Computed values

When a neutral As vacancy (site 3 of 3) in Al5P2As3 (R3m) (40-atom cell, from the pure elements) is calculated with DFT (PBEsol), the formation energy is 3.70 eV.